* Ge:S (Fd-3m, 3.12 at.% substitutional, N_S = 1.4×10²¹ cm⁻³), periodic dopants in the neutral charge state, undoped r2SCAN lattice vectors, spin-orbit effects omitted, bottom of the conduction band taken at L: TASK on r²SCAN geometries (remark: not checked against measurements; its carriers are neither clearly free nor bound; the conduction band edge is ill-defined) doping-induced shift of the lowest level of the split conduction band edge -0.853 eV, unfolded spectral weight of the lowest component of the split conduction band minimum 20 %, energy of the second-lowest split conduction-band-edge level in the doped crystal relative to the undoped edge -0.092 eV, spectral weight (split conduction band edge, 2nd-lowest level) 71 %
* GaP (F-43m) with a substitutional carbon concentration of 1.5×10²¹ cm⁻³ (6.25% of the gallium sublattice), neutral dopants arranged periodically, fixed undoped r2SCAN cell, without spin-orbit interaction: LAK on r²SCAN geometries (remark: not checked against measurements; the conduction band edge is ill-defined) shift due to doping of the lowest-lying minority-spin state of the split conduction band minimum (CBM) -0.443 eV, spectral weight, lowest split CBM level (minority spin) 21 %, minority-spin CB edge shift (doped − undoped), second-lowest split level -0.032 eV, minority-spin spectral weight of the second-lowest level of the split conduction band edge 61 %
* Sb-site-doped GaSb (F-43m) with 5.5×10²⁰ Se atoms per cm³ (3.12% of that sublattice), ordered doping with neutral centers, lattice parameters constrained to undoped r2SCAN+rVV10 values, excluding spin-orbit coupling: TASK on r²SCAN geometries (remark: not checked against measurements) doping-induced shift of the lowest level of the split conduction band edge -0.316 eV, unfolded spectral weight of the lowest component of the split conduction band minimum 57 %, energy of the second-lowest split conduction-band-edge level in the doped crystal relative to the undoped edge 0.102 eV, spectral weight (split conduction band edge, 2nd-lowest level) 39 %
* Si-doped γ-InSe (space group R3m), 6.25% Si on the In sublattice, 1.1×10²¹ cm⁻³, bulk layered crystal, periodic neutral dopants, site beside 3 Se and 1 In (upper half of its layer, along z), undoped r2SCAN+rVV10 lattice, site symmetry 3m, no SOC: TASK on r²SCAN+rVV10 geometries (remark: not checked against measurements; another form is close in energy, and other methods may prefer it; its carriers are neither clearly free nor bound; the conduction band edge is ill-defined) doping-induced shift of the lowest level of the split conduction band edge -0.414 eV, unfolded spectral weight of the lowest component of the split conduction band minimum 60 %, energy of the second-lowest split conduction-band-edge level in the doped crystal relative to the undoped edge 0.336 eV, spectral weight (split conduction band edge, 2nd-lowest level) 34 %
* InSb (F-43m) with Ge on 1.56% of the In sites (2.3×10²⁰ cm⁻³), periodic array of neutral dopants, at the undoped r2SCAN+rVV10 lattice, no spin-orbit coupling: r2SCAN (remark: not checked against measurements; its carriers are neither clearly free nor bound; the conduction band edge is ill-defined) doping-induced shift of the lowest level of the split conduction band edge -0.138 eV, unfolded spectral weight of the lowest component of the split conduction band minimum 81 %, energy of the second-lowest split conduction-band-edge level in the doped crystal relative to the undoped edge 0.366 eV, spectral weight (split conduction band edge, 2nd-lowest level) 16 %
* 2H-MoS2 (P63/mmc) with a substitutional Sn_Mo density of 7.7×10²⁰ cm⁻³ (4.17% of the Mo sublattice), no SOC, bulk layered, periodic neutral dopants at the undoped r2SCAN+rVV10 lattice constants, mm2 site: HSE06 on r²SCAN+rVV10 geometries (remark: not checked against measurements; another form is close in energy, and other methods may prefer it) doping-induced conduction band edge shift ΔE_c for the lowest split level (majority spin) -0.446 eV, percentage spectral weight in the lowest-lying majority-spin level of the split conduction band bottom 9 %, energy change from undoped to doped crystal for the second-lowest majority-spin sublevel of the conduction band minimum -0.174 eV, majority-spin weight of the second-lowest level split from the CBM 11 %, doping-induced shift of the third-lowest level into which the conduction band edge splits, majority spin -0.132 eV, spectral weight of the third-lowest level into which the conduction band edge splits, majority spin 12 %
* 2H-WSe2 (P63/mmc) with a substitutional Zr_W density of 6.7×10²⁰ cm⁻³ (4.17% of the W sublattice), bulk layered structure, periodically repeated neutral impurities, r2SCAN+rVV10 lattice of the pure host, spin-orbit coupling not included: LAK on r²SCAN+rVV10 geometries (remark: not checked against measurements) doping-induced shift of the lowest level of the split conduction band edge -0.014 eV, unfolded spectral weight of the lowest component of the split conduction band minimum 36 %, energy of the second-lowest split conduction-band-edge level in the doped crystal relative to the undoped edge 0.050 eV, spectral weight (split conduction band edge, 2nd-lowest level) 31 %, change in energy on doping of the third-lowest component of the split conduction band edge 0.118 eV, spectral weight of the third-lowest CBM-derived level 28 %
* Te-doped 4H-SiC (P6₃mc, 1.56% of C sites substituted, 7.6×10²⁰ cm⁻³), neutral periodic dopants at a hexagonal site (4 Si neighbours), undoped r2SCAN lattice, m site symmetry, no spin-orbit: HSE06 on r²SCAN geometries (remark: not checked against measurements; another form is close in energy, and other methods may prefer it) doping-induced shift of the lowest level of the split conduction band edge -1.171 eV, unfolded spectral weight of the lowest component of the split conduction band minimum 12 %, energy of the second-lowest split conduction-band-edge level in the doped crystal relative to the undoped edge -0.120 eV, spectral weight (split conduction band edge, 2nd-lowest level) 16 %, change in energy on doping of the third-lowest component of the split conduction band edge -0.028 eV, spectral weight of the third-lowest CBM-derived level 58 %
* cubic SrTiO3 (Pm-3m) with W on 12.5% of the Ti sites (2.1×10²¹ cm⁻³), periodic array of neutral dopants, at the undoped r2SCAN lattice, no spin-orbit coupling: LAK on r²SCAN geometries (remark: not checked against measurements) doping-induced shift of the lowest level of the split conduction band edge -0.189 eV, unfolded spectral weight of the lowest component of the split conduction band minimum 70 %, energy of the second-lowest split conduction-band-edge level in the doped crystal relative to the undoped edge 0.222 eV, spectral weight (split conduction band edge, 2nd-lowest level) 28 %
* 2H-MoS2:Zr (P63/mmc, 12.5% Mo-site substitution, [Zr] = 2.3×10²¹ cm⁻³), bulk layered structure, periodically repeated neutral impurities, r2SCAN+rVV10 lattice of the pure host, spin-orbit coupling not included: LAK on r²SCAN+rVV10 geometries (remark: not checked against measurements) doping-induced shift of the lowest level of the split conduction band edge 0.090 eV, unfolded spectral weight of the lowest component of the split conduction band minimum 66 %, energy of the second-lowest split conduction-band-edge level in the doped crystal relative to the undoped edge 0.200 eV, spectral weight (split conduction band edge, 2nd-lowest level) 19 %
* β-Ga2O3:Tl (C2/m, [Tl] = 6.3×10²⁰ cm⁻³, on 1.67% of Ga sites), ordered neutral dopants, site CN = 6 (O neighbors), undoped-host lattice (r2SCAN), site sym. m, w/o SOC: TASK on r²SCAN geometries (remark: not checked against measurements; another form is close in energy, and other methods may prefer it) doping-induced shift of the lowest level of the split conduction band edge -0.149 eV, unfolded spectral weight of the lowest component of the split conduction band minimum 92 %, energy of the second-lowest split conduction-band-edge level in the doped crystal relative to the undoped edge 1.100 eV, spectral weight (split conduction band edge, 2nd-lowest level) 8 %
* InP (F-43m) with a substitutional nitrogen concentration of 1.2×10²¹ cm⁻³ (6.25% of the phosphorus sublattice), ordered doping with neutral centers, lattice parameters constrained to undoped r2SCAN+rVV10 values, excluding spin-orbit coupling: r2SCAN (remark: not checked against measurements) doping-induced shift of the lowest level of the split conduction band edge -0.592 eV, unfolded spectral weight of the lowest component of the split conduction band minimum 78 %, energy of the second-lowest split conduction-band-edge level in the doped crystal relative to the undoped edge 1.030 eV, spectral weight (split conduction band edge, 2nd-lowest level) 12 %, change in energy on doping of the third-lowest component of the split conduction band edge 1.628 eV, spectral weight of the third-lowest CBM-derived level 7 %